Calculated properties

Compound; System; Functional; Remark; Result
gas-phase reaction Cr(acac)3 + H2O → Cr(OH)(acac)2 + Hacac; acac: acetylacetonato; transition-state theory on ωB97M(2)//PBE0-D3(BJ); "not checked against measurements; the saddle lies below the separated products; the barrier from the reactants' complex may be much higher"; "log10 of the pseudo-first-order rate constant in s⁻¹ at 100 Pa of co-reactant and 200 °C -7.7; log10 of the pseudo-first-order rate constant in s⁻¹ at 100 Pa of co-reactant and 300 °C -5.8; log10 of the pseudo-first-order rate constant in s⁻¹ at 100 Pa of co-reactant and 400 °C -4.5"
gas-phase reaction SiMe3(NMe2) + H2O → SiMe2(NMe2)(OH) + CH4; -; transition-state theory on PBE0-D3(BJ); "not checked against measurements; the barrier from the reactants' complex may be much higher"; "log10 of the pseudo-first-order rate constant in s⁻¹ at 100 Pa of co-reactant and 200 °C -18.1; log10 of the pseudo-first-order rate constant in s⁻¹ at 100 Pa of co-reactant and 300 °C -14.7; log10 of the pseudo-first-order rate constant in s⁻¹ at 100 Pa of co-reactant and 400 °C -12.2"
the gas-phase reaction Sr(C5Me5)2 + HF → Sr(C5Me5)F + C5Me5H; -; transition-state theory on ωB97M(2)//PBE0-D3(BJ); "not checked against measurements; the saddle lies below the separated products; the reactants first form a complex; the barrier from the reactants' complex may be much higher"; log10 of the pseudo-first-order rate constant in s⁻¹ at 100 Pa of co-reactant and 400 °C 6.4
gas-phase reaction GeBr4 + H2S → GeBr3(SH) + HBr; -; transition-state theory on r2SCAN-D4//PBE0-D3(BJ); "not checked against measurements; the barrier from the reactants' complex may be much higher"; "log10 of the pseudo-first-order rate constant in s⁻¹ at 100 Pa of co-reactant and 200 °C -9.1; log10 of the pseudo-first-order rate constant in s⁻¹ at 100 Pa of co-reactant and 300 °C -7.0; log10 of the pseudo-first-order rate constant in s⁻¹ at 100 Pa of co-reactant and 400 °C -5.4"
gas-phase reaction ScCp3 + HF → ScCp2F + CpH; -; transition-state theory on ωB97M-V//PBE0-D3(BJ); "not checked against measurements; the reactants first form a complex; the barrier from the reactants' complex may be much higher; at the collision or kT/h limit"; log10 of the pseudo-first-order rate constant in s⁻¹ at 100 Pa of co-reactant and 400 °C 6.9
gas-phase reaction SiMe3(OEt) + NH3 → SiMe3(NH2) + EtOH; -; transition-state theory on ωB97M-V//PBE0-D3(BJ); "not checked against measurements; the barrier from the reactants' complex may be much higher"; "log10 of the pseudo-first-order rate constant in s⁻¹ at 100 Pa of co-reactant and 200 °C -14.1; log10 of the pseudo-first-order rate constant in s⁻¹ at 100 Pa of co-reactant and 300 °C -11.3; log10 of the pseudo-first-order rate constant in s⁻¹ at 100 Pa of co-reactant and 400 °C -9.3"
gas-phase reaction Ga(NMe2)3 + H2S → Ga(NMe2)2(SH) + HNMe2; -; transition-state theory on ωB97M-V//PBE0-D3(BJ); "not checked against measurements; the reactants first form a complex; the barrier from the reactants' complex may be much higher"; "log10 of the pseudo-first-order rate constant in s⁻¹ at 100 Pa of co-reactant and 200 °C 2.0; log10 of the pseudo-first-order rate constant in s⁻¹ at 100 Pa of co-reactant and 300 °C 2.1; log10 of the pseudo-first-order rate constant in s⁻¹ at 100 Pa of co-reactant and 400 °C 2.1"
gas-phase reaction MoO2Br2 + H2 → MoO2HBr + HBr; -; transition-state theory on ωB97M(2)//PBE0-D3(BJ); not checked against measurements; "log10 of the pseudo-first-order rate constant in s⁻¹ at 100 Pa of co-reactant and 200 °C -12.9; log10 of the pseudo-first-order rate constant in s⁻¹ at 100 Pa of co-reactant and 300 °C -9.9; log10 of the pseudo-first-order rate constant in s⁻¹ at 100 Pa of co-reactant and 400 °C -7.8"
gas-phase reaction Sb(OEt)3 + NH3 → Sb(NH2)(OEt)2 + EtOH; -; transition-state theory on CCSD(T)//PBE0-D3(BJ); "not checked against measurements; the barrier from the reactants' complex may be much higher"; "log10 of the pseudo-first-order rate constant in s⁻¹ at 100 Pa of co-reactant and 200 °C -7.2; log10 of the pseudo-first-order rate constant in s⁻¹ at 100 Pa of co-reactant and 300 °C -5.7; log10 of the pseudo-first-order rate constant in s⁻¹ at 100 Pa of co-reactant and 400 °C -4.6"
gas-phase reaction BCl3 + H2O → BCl2(OH) + HCl; -; transition-state theory on CCSD(T)//PBE0-D3(BJ); "not checked against measurements; the barrier from the reactants' complex may be much higher"; "log10 of the pseudo-first-order rate constant in s⁻¹ at 100 Pa of co-reactant and 200 °C -2.3; log10 of the pseudo-first-order rate constant in s⁻¹ at 100 Pa of co-reactant and 300 °C -1.3; log10 of the pseudo-first-order rate constant in s⁻¹ at 100 Pa of co-reactant and 400 °C -0.6"
gas-phase reaction WOBr4 + NH3 → WOBr3(NH2) + HBr; -; transition-state theory on CCSD(T)//ωB97M-V; "not checked against measurements; the barrier from the reactants' complex may be much higher"; "log10 of the pseudo-first-order rate constant in s⁻¹ at 100 Pa of co-reactant and 200 °C -4.4; log10 of the pseudo-first-order rate constant in s⁻¹ at 100 Pa of co-reactant and 300 °C -3.2; log10 of the pseudo-first-order rate constant in s⁻¹ at 100 Pa of co-reactant and 400 °C -2.3"
gas-phase reaction Si3H8 + HF → SiH2(SiH3)F + SiH4; -; transition-state theory on ωB97M-V//PBE0-D3(BJ); "not checked against measurements; the barrier from the reactants' complex may be much higher"; "log10 of the pseudo-first-order rate constant in s⁻¹ at 100 Pa of co-reactant and 200 °C -13.0; log10 of the pseudo-first-order rate constant in s⁻¹ at 100 Pa of co-reactant and 300 °C -10.2; log10 of the pseudo-first-order rate constant in s⁻¹ at 100 Pa of co-reactant and 400 °C -8.2"
the gas-phase reaction TiI4 + H2 → TiHI3 + HI; -; transition-state theory on ωB97M(2)//PBE0-D3(BJ); "not checked against measurements; the saddle lies below the separated products"; "log10 of the pseudo-first-order rate constant in s⁻¹ at 100 Pa of co-reactant and 200 °C -15.6; log10 of the pseudo-first-order rate constant in s⁻¹ at 100 Pa of co-reactant and 300 °C -12.0; log10 of the pseudo-first-order rate constant in s⁻¹ at 100 Pa of co-reactant and 400 °C -9.5"
the gas-phase reaction SiMe3(NMe2) + NH3 → SiMe3(NH2) + HNMe2; -; transition-state theory on ωB97M-V//PBE0-D3(BJ); "not checked against measurements; the barrier from the reactants' complex may be much higher"; "log10 of the pseudo-first-order rate constant in s⁻¹ at 100 Pa of co-reactant and 200 °C -13.5; log10 of the pseudo-first-order rate constant in s⁻¹ at 100 Pa of co-reactant and 300 °C -10.9; log10 of the pseudo-first-order rate constant in s⁻¹ at 100 Pa of co-reactant and 400 °C -9.0"
gas-phase reaction TiEt4 + H2O → TiEt3(OH) + C2H6; -; transition-state theory on ωB97M-V//PBE0-D3(BJ); "not checked against measurements; the barrier from the reactants' complex may be much higher"; "log10 of the pseudo-first-order rate constant in s⁻¹ at 100 Pa of co-reactant and 200 °C -0.6; log10 of the pseudo-first-order rate constant in s⁻¹ at 100 Pa of co-reactant and 300 °C -0.3; log10 of the pseudo-first-order rate constant in s⁻¹ at 100 Pa of co-reactant and 400 °C 0.0"
gas-phase reaction InEt3 + HF → InEt2F + C2H6; -; transition-state theory on r2SCAN-D4//PBE0-D3(BJ); "not checked against measurements; the reactants first form a complex; the barrier from the reactants' complex may be much higher"; "log10 of the pseudo-first-order rate constant in s⁻¹ at 100 Pa of co-reactant and 200 °C 5.0; log10 of the pseudo-first-order rate constant in s⁻¹ at 100 Pa of co-reactant and 300 °C 4.6; log10 of the pseudo-first-order rate constant in s⁻¹ at 100 Pa of co-reactant and 400 °C 4.3"
gas-phase reaction SiHMe(OEt)2 + NH3 → SiH(NH2)(OEt)2 + CH4; -; transition-state theory on CCSD(T)//PBE0-D3(BJ); "not checked against measurements; the barrier from the reactants' complex may be much higher"; "log10 of the pseudo-first-order rate constant in s⁻¹ at 100 Pa of co-reactant and 200 °C -21.3; log10 of the pseudo-first-order rate constant in s⁻¹ at 100 Pa of co-reactant and 300 °C -17.3; log10 of the pseudo-first-order rate constant in s⁻¹ at 100 Pa of co-reactant and 400 °C -14.5"
gas-phase reaction TaEt5 + NH3 → TaEt4(NH2) + C2H6; -; transition-state theory on PBE0-D3(BJ); "not checked against measurements; the barrier from the reactants' complex may be much higher"; "log10 of the pseudo-first-order rate constant in s⁻¹ at 100 Pa of co-reactant and 200 °C -1.3; log10 of the pseudo-first-order rate constant in s⁻¹ at 100 Pa of co-reactant and 300 °C -0.7; log10 of the pseudo-first-order rate constant in s⁻¹ at 100 Pa of co-reactant and 400 °C -0.2"
gas-phase reaction Ga(NEt2)3 + NH3 → Ga(NH2)(NEt2)2 + HNEt2; -; transition-state theory on r2SCAN-D4//PBE0-D3(BJ); "not checked against measurements; the saddle lies below the separated products; the reactants first form a complex; the barrier from the reactants' complex may be much higher"; "log10 of the pseudo-first-order rate constant in s⁻¹ at 100 Pa of co-reactant and 200 °C 3.0; log10 of the pseudo-first-order rate constant in s⁻¹ at 100 Pa of co-reactant and 300 °C 2.8; log10 of the pseudo-first-order rate constant in s⁻¹ at 100 Pa of co-reactant and 400 °C 2.6"
gas-phase reaction SiH2I2 + H2O → SiHI2(OH) + H2; -; transition-state theory on PBE0-D3(BJ); "not checked against measurements; the barrier from the reactants' complex may be much higher"; "log10 of the pseudo-first-order rate constant in s⁻¹ at 100 Pa of co-reactant and 200 °C -11.3; log10 of the pseudo-first-order rate constant in s⁻¹ at 100 Pa of co-reactant and 300 °C -8.9; log10 of the pseudo-first-order rate constant in s⁻¹ at 100 Pa of co-reactant and 400 °C -7.1"
gas-phase reaction Ge(OiPr)4 + H2S → Ge(OiPr)3(SH) + iPrOH; -; transition-state theory on ωB97M-V//PBE0-D3(BJ); "not checked against measurements; the barrier from the reactants' complex may be much higher"; "log10 of the pseudo-first-order rate constant in s⁻¹ at 100 Pa of co-reactant and 200 °C -6.3; log10 of the pseudo-first-order rate constant in s⁻¹ at 100 Pa of co-reactant and 300 °C -4.8; log10 of the pseudo-first-order rate constant in s⁻¹ at 100 Pa of co-reactant and 400 °C -3.8"
gas-phase reaction Rh(allyl)3 + NH3 → Rh(allyl)2(NH2) + propene; -; transition-state theory on ωB97M-V//PBE0-D3(BJ); "not checked against measurements; the barrier from the reactants' complex may be much higher"; "log10 of the pseudo-first-order rate constant in s⁻¹ at 100 Pa of co-reactant and 200 °C -13.5; log10 of the pseudo-first-order rate constant in s⁻¹ at 100 Pa of co-reactant and 300 °C -10.7; log10 of the pseudo-first-order rate constant in s⁻¹ at 100 Pa of co-reactant and 400 °C -8.7"
gas-phase reaction B(OiPr)3 + NH3 → B(NH2)(OiPr)2 + iPrOH; -; transition-state theory on ωB97M(2)//PBE0-D3(BJ); "not checked against measurements; the barrier from the reactants' complex may be much higher"; "log10 of the pseudo-first-order rate constant in s⁻¹ at 100 Pa of co-reactant and 200 °C -10.5; log10 of the pseudo-first-order rate constant in s⁻¹ at 100 Pa of co-reactant and 300 °C -8.3; log10 of the pseudo-first-order rate constant in s⁻¹ at 100 Pa of co-reactant and 400 °C -6.7"
gas-phase reaction RuCl3 + SiH4 → RuHCl2 + SiH3Cl; -; transition-state theory on CCSD(T)//PBE0-D3(BJ); "not checked against measurements; the program warned about an electronic state; the reactants first form a complex; oxidative addition wasn't searched; at the collision or kT/h limit"; log10 of the pseudo-first-order rate constant in s⁻¹ at 100 Pa of co-reactant and 200 °C 6.9